Calculated properties

At the rev-vdW-DF2 on r2SCAN+rVV10 geometries level, isolated Sb atom on substrate-free 1T-SnS₂ single layer with a cross-layer S vacancy pair on nearest-neighbour top and bottom sites (remark: the same calculation in r2SCAN+rVV10 missed its lab check) shows a binding energy (at its deepest site, against the free atom, positive if bound) of 2.49 eV, an energy relative to the free atom (at the transition state for passing through) of -0.54 eV, an energy relative to an adatom on the pristine sheet (at its deepest site) of -1.15 eV and an energy relative to an adatom on the pristine sheet (at the transition state for passing through) of 0.80 eV.
At the RPBE on rescaled r2SCAN geometries level, the N-N pair (interstitial N) in CuAl2 (I4/mcm) (θ phase structure, 96-site supercell, 2.69 Å apart, sharing 2 host neighbours, each N beside 4 Al) (remark: not checked against measurements) shows a binding energy (positive if they attract) of -0.171 eV.
At the rev-vdW-DF2 on r2SCAN+rVV10 geometries level, one Pd atom on free-standing monolayer 1H-MoTe2 with O in place of one Te of the upper face (remark: the same calculation in r2SCAN+rVV10 missed its lab check) shows a binding energy (at its deepest site, against the free atom, positive if bound) of 2.52 eV, an energy relative to the free atom (at the transition state for passing through) of -1.10 eV, an energy relative to an adatom on the pristine sheet (at its deepest site) of 0.01 eV and an energy relative to an adatom on the pristine sheet (at the transition state for passing through) of 1.43 eV.
According to RPBE on r2SCAN+rVV10 geometries, one Al atom on free-standing graphene with a six-atom hole (one ring) whose 6 rim atoms each carry one H (remark: the same calculation in r2SCAN+rVV10 missed its lab check) has a binding energy (at its deepest site, against the free atom, positive if bound) of 0.89 eV, an energy relative to the free atom (at the transition state for passing through) of 0.76 eV, an energy relative to an adatom on the pristine sheet (at its deepest site) of -0.24 eV and an energy relative to an adatom on the pristine sheet (at the transition state for passing through) of 1.41 eV.
At the RPBE on rescaled r2SCAN geometries level, the F-N pair (F off-centre on a vacant Al site and interstitial N) in aluminium (Fm3̄m, cubic) (supercell: 108 sites, separation: 2.72 Å, shared host neighbors: none, Al neighbors: 3 for F, 3 for N) (remark: not checked against measurements; takes r2SCAN's k-mesh correction, which is too large for this functional; may include binding to the vacancy beside F; the interaction reaches far, so further shells and periodic images may matter) shows a binding energy (positive if they attract) of -0.505 eV.
At the HSE06+rVV10 on r2SCAN+rVV10 geometries level, one Co adatom on free-standing monolayer h-BN with a four-atom hole (one N and its three neighbours) whose 6 rim atoms are replaced by O (remark: the same calculation in r2SCAN+rVV10 missed its lab check) shows a binding energy (at its deepest site, against the free atom, positive if bound) of 0.27 eV, an energy relative to the free atom (at the transition state for passing through) of 0.33 eV, an energy relative to an adatom on the pristine sheet (at its deepest site) of -0.01 eV and an energy relative to an adatom on the pristine sheet (at the transition state for passing through) of 0.59 eV.
According to RPBE on rescaled r2SCAN geometries, the Zr-N pair (Zr on Cu's site and interstitial N) in copper (Fm3̄m, cubic) (cell with 108 lattice sites, defect–defect distance 1.99 Å, 4 bridging host atoms, N 5-fold coordinated to Cu) (remark: not checked against measurements) has a binding energy (positive if they attract) of 1.177 eV.
At the HSE06+rVV10 on r2SCAN+rVV10 geometries level, one Zn atom on free-standing monolayer 1T-ZrS2 with two S vacancies, one in each face and as close as they can be (remark: the same calculation in r2SCAN+rVV10 missed its lab check; the empty opening is metastable) shows a binding energy (at its deepest site, against the free atom, positive if bound) of 1.00 eV, an energy relative to the free atom (at the transition state for passing through) of -0.14 eV, an energy relative to an adatom on the pristine sheet (at its deepest site) of -0.93 eV and an energy relative to an adatom on the pristine sheet (at the transition state for passing through) of -0.07 eV.